With r²SCAN, we obtain for Ir-193 Mossbauer data on HfRu<sub>2</sub>IrB (P4/mmm, No. 123) an isomer shift against Ir metal (Ir) of 0.34 mm/s. With r²SCAN, we obtain for Y3Mg3PdAu2 (P-62m) a bulk modulus of 76 GPa. With r2SCAN shifted to the HSE06 gap, we obtain for PrPS4 (I41/acd) (remark: 4f levels left out) an onset of direct absorption at 1 per μm of 3.36 eV, a computed onset above band gap of 0.03 eV, an onset of direct absorption at 10 per μm of 4.08 eV, a direct absorption at 589 nm of 0.00 per μm and an efficiency of an ideal solar cell 0.5 μm thick by direct absorption of 1.8 %. Calculations on Ta<sub>6</sub>IrSb (Pm-3, No. 200) with r²SCAN yield a unscreened plasma energy of free electrons of 2.39 eV, a lowest plasmon of 21.85 eV, a sunlight absorbed by an opaque piece of 39 %, a daylight through a 10 nm film of 13 % and a mean interband ε2 from 800 to 2500 nm of 42. Calculations on C14H18F6N2O2 (P-1) with r2SCAN+rVV10 yield an elastic constant (C24) of -2.4 GPa, an elastic constant (C25) of -2.5 GPa, an elastic constant (C26) of 1.4 GPa, an elastic constant (C34) of -3.0 GPa, an elastic constant (C35) of -5.0 GPa and an elastic constant (C36) of 4.3 GPa. With r²SCAN, we obtain for Sn-119 Mossbauer data on Au<sub>4</sub>ZnIn<sub>2</sub>Sn<sub>3</sub> (P3m1, No. 156) a mean isomer shift against CaSnO3 or SnO2 of 2.34 mm/s. Calculations on Pb<sub>4</sub>Eu<sub>3</sub>BiO<sub>14</sub> (R-3m, No. 166) with r²SCAN yield a sizes of spin moments (with spin-orbit coupling, Eu) of 5.98 μB and a net spin moment (with spin-orbit coupling) of 17.93 μB per formula unit. With r²SCAN, we obtain for La<sub>2</sub>Y<sub>3</sub>Mg (P-1, No. 2) (remark: metallic, and in good metals electrons carry most of the heat) a bulk over shear modulus of 2.07, a longitudinal sound speed of 3.38 km/s, a transverse sound speed of 1.83 km/s, a mean sound speed of 2.04 km/s, a Debye temperature of 190 K and a minimum lattice thermal conductivity of 0.38 W/(m K). Calculations on LaCoC (P2<sub>1</sub>/c, No. 14) with r²SCAN yield a bulk modulus of 121 GPa. Calculations on C<sub>15</sub>H<sub>11</sub>Br<sub>2</sub>N<sub>3</sub>Zn (C2/c, No. 15) with r2SCAN+rVV10 yield a mean Bader charge (Zn) of 1.17 e, a mean Bader charge (C) of 0.21 e, a mean Bader charge (N) of -1.34 e, a mean Bader charge (H) of 0.10 e and a mean Bader charge (Br) of -0.66 e. With r²SCAN, we obtain for FrMgPO4·6H2O (F-43m) a field gradient Vzz (P) of 0.00 ×10²¹ V/m². With r²SCAN, we obtain for AgCo<sub>4</sub>Se<sub>8</sub> (F-43m, No. 216) a mean Bader basin volume (Ag) of 21.3 Å³, a mean Bader basin volume (Co) of 10.4 Å³ and a mean Bader basin volume (Se) of 24.1 Å³.